compound, system, method, remark, calculated band-gap energy (counting any defect levels) [eV]
antipolar orthorhombic (Pbca) Hf0.5Zr0.5O2 with Sr on 6.25% of the cation sites and Ta on 12.5% of the cation sites, "stress-free, one quasi-random Hf13Zr13Ta4Sr2O64 cell", HSE06 on r2SCAN+rVV10 geometries, not checked against measurements, 4.64